DFT results

r²SCAN on rescaled PBEsol geometries gives a free-standing 0.46 nm diameter [2-1-10] nanowire of Co (P63/mmc) (4 atoms per repeat) a highest atom-resolved magnetic moment of 1.99 μB, a min. on-site moment μ$_{min}$ (negative if antiparallel to μ$_{max}$) of 1.98 μB and a summed site magnetic moments Σm_i per 4-atom cell of 7.94 μB.

r2SCAN gives cleavage through a sheet of Mg on Rh sites in the (111) plane of Rh (Fm-3m) (4.0 Mg per nm² or 1 per 4 primitive cells of the plane, neutral cell, cut between atomic planes 2.19 Å apart) a largest site magnetic moment with the two halves moved rigidly far apart of 0.39 μB.

r²SCAN on rescaled PBEsol geometries gives an isolated [100] nanowire with a diameter of 1.74 nm, made of CoAl (cobalt aluminide) (Pm$\bar{3}$m) (60 atoms per unit cell, composition Al$_{30}$Co$_{30}$) a highest atom-resolved magnetic moment of 1.79 μB, a min. on-site moment μ$_{min}$ (negative if antiparallel to μ$_{max}$) of -1.79 μB and a summed site magnetic moments Σm_i per 60-atom cell of 0.01 μB.

PBEsol on rescaled r²SCAN geometries predicts that an unsupported 1.27-nm-thick nanosheet with (111) faces, made of CoSi (cobalt monosilicide) (P2$_{1}$3) (20-atomic-layer slab, asymmetrically terminated, top ending in Co and truncated 0.71 Å above the next Si layer) (remark: functionals differ widely on its moments) has a highest atom-resolved magnetic moment of 0.35 μB, a min. on-site moment μ$_{min}$ (negative if antiparallel to μ$_{max}$) of -0.05 μB and a summed site magnetic moments Σm_i per 40-atom cell of 2.95 μB.